Calculated properties

Formula & Symmetry & Method & ΔH$_f$ [eV per atom] \\
\hline
tetragonal Mo$_3$WNb & I4mm, No. 107 & PET-OMat-S (machine-learned potential) & -0.05 \\